First-principles data

Calculations on orthorhombic WNbTa$_{2}$O$_{8}$ (Pmmm) with rSCAN (remark: doubtful: it includes the strain energy of another functional's geometry) yield an energy of mixing from TaNbO4 and TaWO4 in the Pmmm structure of 7.843 meV/atom.